First-principles data

Cs4IrS4 [C2/m]; r2SCAN (remark: not the ground state); transverse sound velocity v_t of the polycrystalline aggregate: 1.296 km s⁻¹; elastic Debye temperature θ_D: 130.7 K
monoclinic C4Ge2Pb3Si3 [Cm, no. 8]; PET-OMat-S (machine-learned potential); VRH shear modulus G: 28.14 GPa; Young's modulus E in the Hill approximation: 74.98 GPa; maximum phonon frequency at Γ (simulation cell): 851.2 cm^-1; isotropic Poisson ratio (VRH): 0.332; longitudinal sound velocity v_l (polycrystalline): 4.037 km s⁻¹; transverse sound velocity v_t of the polycrystalline aggregate: 2.023 km s⁻¹
MoS3SeW, neutral vacant S site (site 3 of 3) in a sheet, supercell of 36 atoms; HSE12 (remark: doubtful); ionisation energy: 6.36 eV
hexagonal AsAuCa [P-6m2, no. 187], (11-20) surface plane, film thickness 10.8 Å; BEEF-vdW; vacuum work function: 4.04 eV
orthorhombic EuNiSi2 [Cmcm, no. 63], (001) surface plane, film thickness 6.0 Å; PBEsol (remark: not the ground state); vacuum work function: 3.93 eV
trigonal Al5CuTi4 [P3m1, no. 156], neutral vacant Al site (site 5 of 5), 40-atom supercell, referenced to the pure elements; PBEsol; formation enthalpy: 2.56 eV
cubic manganese dioxide (MnO2) [Fd-3m, no. 227], neutral vacant O site, in the oxygen-rich limit, using a cell of 24 atoms; LDA (remark: not the ground state; doubtful: it includes the strain energy of another functional's geometry); formation enthalpy: 3.95 eV
triclinic Be4BiP6SbSn4 [P1, no. 1]; PBEsol (remark: doubtful: it relaxed to a cell whose proportions differ from the given one's by over 8%); bulk modulus: 69 GPa